crystal & space group & system & method & remark & result \\
\hline
CrAu2 & I4/mmm & neutral Au vacancy, 24-atom cell & r2SCAN & - & density of states within about 0.4 eV of the Fermi level 0.526 states/eV per atom; net spin moment of the cell 0.081 μB; largest spin moment on one atom 3.869 μB; spin polarisation near the Fermi level -0.23 % \\
YRhAl4Ge2(11-20) surface & R-3m & 10.2 Å film & r2SCAN+D3(BJ)+SOC & doubtful: it includes the strain energy of another functional's geometry & surface energy 1.6 J/m² \\
Hf2MoN3 & P-6m2 & neutral hafnium-on-molybdenum antisite, 48-atom cell, from the pure elements & PBEsol & - & formation energy -4.2 eV \\
ordered Sn1.5Ge0.5O3 & R3 & - & MACE-MPA-0 (machine-learned potential) & doubtful: it includes the strain energy of another functional's geometry & energy of mixing from Sn2O3 and Ge2O3 in the R-3 structure 46.40 meV/atom \\